{"formula": "2H-S2W", "sg": "P63/mmc, #194", "case": "Cd(W) defect", "xc": "r²SCAN+rVV10", "Bader charge of the Cd atom in charge state -1 [e]": 0.91}
{"formula": "2H-Se2W", "case": "Cd(W) defect", "xc": "r²SCAN+rVV10", "remark": "this charge state isn't settled", "Bader charge of the Cd atom in charge state -2 [e]": 0.80}
{"formula": "α-Al2O3", "sg": "R-3c", "case": "Cd on Al's site", "xc": "DFT (r2SCAN)", "remark": "this charge state isn't settled", "Bader charge of the Cd atom in charge state +1 [e]": 1.48, "Bader charge of the Cd atom in charge state -1 [e]": 1.30}
{"formula": "Si", "case": "Cd(Si) defect", "xc": "DFT (r2SCAN)", "remark": "this charge state isn't settled; may be far off, from a poor partition", "Bader charge of the Cd atom in charge state 0 [e]": -0.04}
{"formula": "4H-SiC", "sg": "P63mc", "case": "Cd on C's site, on the 2b site with 4 Si neighbours at a mean 1.88 Å", "xc": "DFT (r2SCAN)", "Bader charge of the Cd atom in charge state +4 [e]": 0.00, "Bader charge of the Cd atom in charge state +3 [e]": -0.22, "Bader charge of the Cd atom in charge state -1 [e]": -0.97}